Q: What does DFT (PBEsol) give for F6InSb (space group R-3, No. 148) (remark: without LO-TO splitting)?
A: The highest optical phonon frequency at Γ is 533 cm^-1.

Q: What does HSE06 hybrid DFT give for Cr8HfTa3 (space group P-4m2, No. 115)?
A: The volume per atom is 14 Å³/atom.

Q: What does PBEsol+D3(BJ) give for Ag2AlF6Na (space group Fm-3m, No. 225) (remark: doubtful: it includes the strain energy of another functional's geometry)?
A: The ΔHf is -2.3 eV per atom.

Q: What does r2SCAN meta-GGA give for ordered Ge0.4Si0.6 (space group Cm, No. 8)?
A: The ΔHf is 0.0 eV per atom.

Q: What does r2SCAN meta-GGA give for HfNa2Rb2Te4 (space group C222, No. 21) (lattice fixed to that of Cs2Na2HfTe4)?
A: The mean nearest-neighbour (NN) spacing is 3.067 angstrom and the avg. NN distance at the Rb site (14 neighbors) is 4.379 angstrom.

Q: What does r2SCAN meta-GGA give for gallium orthoniobate (GaNbO4) (space group F-43m, No. 216) (remark: doubtful)?
A: The harmonic mean of the directional hole effective masses is 3.850 m_e.

Q: What does DFT (PBEsol) give for Cu2HgSeSnTe3 (space group Cm, No. 8)?
A: The calculated energy band gap is 0.0 eV.

Task: estimate the r2SCAN meta-GGA result for ordered Mg0.5Cd0.25Zn0.25Se0.25S0.75 (space group Cm, No. 8).
Answer: harmonic mean of the directional hole effective masses 0.515 m_e, maximum phonon frequency at Γ (simulation cell) 344.4 cm^-1 and energy of mixing ΔE_mix (reference states: Mg2CdZnSe4 and Mg2CdZnS4, both in space group I-42m) 3.932 meV/atom